First-principles data

* IrCoGe4 (iridium cobalt germanide) (P4/mmm, no. 123), (101) facet, 13.3 Å film: r2SCAN+rVV10 (remark: doubtful: the cells may differ in a second way, such as a distortion that only some of them made, so their differences needn't come from the stated change) surface energy 1.12 J/m²